At the r²SCAN level, SrCa5HfO8 in Immm shows a mass per unit volume of 4.388 g/cc, a mean nearest-neighbour (NN) spacing of 2.259 Å, a unit-cell parameter a of 6.752 Å, a b of 6.898 Å, a cell parameter along the c axis of 9.660 Å and an average bond length from Sr to its 6 closest atoms of 2.480 Å.